{"formula": "Ti2Sn2Te3SSe4", "sg": "P1", "case": "+3.6% shear strain between [010] and [001]", "xc": "PBEsol0", "theoretical band gap [eV]": 1.6}